First-principles data

Within r²SCAN, Gd2Rh6B (R3m, rhombohedral) is found to have a shear modulus of 58 GPa and a Young's modulus of 158 GPa.
Within r²SCAN, YbMgPb (Pnma) is found to have a shear modulus of 28.8 GPa and a Young's modulus of 71 GPa.
lithium metatitanate (P3_112, trigonal) was studied in r²SCAN, where its shear modulus equals 104.5 GPa and its Young's modulus equals 253 GPa.
EuMg2Pd (Cmcm, orthorhombic) was studied in GGA-PBE, where its shear modulus equals 21 GPa and its Young's modulus equals 55 GPa.
Within GGA-PBE, scheelite lanthanum niobate is found to have a shear modulus of 31 GPa and a Young's modulus of 84 GPa.
GdRh6SnB2 (P4/mmm) was studied in r²SCAN, where its shear modulus equals 76 GPa and its Young's modulus equals 203 GPa.
GdMgAu (P-62m, hexagonal) was studied in r²SCAN+rVV10, where its shear modulus equals 27 GPa and its Young's modulus equals 73 GPa.
Within GGA-PBE, AlCrO3 (R3c) is found to have a shear modulus of 125 GPa and a Young's modulus of 314 GPa.
TiBeB (Pnma, orthorhombic) was studied in GGA-PBE, where its shear modulus equals 140.4 GPa and its Young's modulus equals 334 GPa.
Within r²SCAN, Sc6ZnAlO2 (Fm-3m, cubic) is found to have a shear modulus of 81 GPa and a Young's modulus of 195 GPa.
Os2SbAsTe2 (P2_1, monoclinic) was studied in r²SCAN, where its shear modulus equals 93 GPa and its Young's modulus equals 227 GPa.
Experiment gives LiBr (NaCl structure, Fm-3m) a Young's modulus of 37.67 GPa (polycrystal, 298 K, Voigt-Reuss-Hill average of single-crystal constants, from single-crystal elastic constants). Experiment gives LiBr (rock salt, Fm-3m) a shear modulus of 14.7 GPa (300 K, Hill average of single-crystal elastic constants, ultrasonic pulse). Within GGA-PBE, lithium bromide (R-3, rhombohedral) is found to have a shear modulus of 3 GPa and a Young's modulus of 8 GPa.